Computed values

Ga₆NP₂As₃ (C2, no. 5), neutral As antisite on the P site (site 2 of 2), 36-atom supercell, elemental reference states by MACE-MPA-0 (machine-learned potential) => formation enthalpy 0.30 eV
Ca₆AgGa₅(010) surface (Cmmm, no. 65), 7.7 Å thin film by r²SCAN (remark: doubtful) => DOS near E_F (about ±0.2 eV) 0.779 states/eV per atom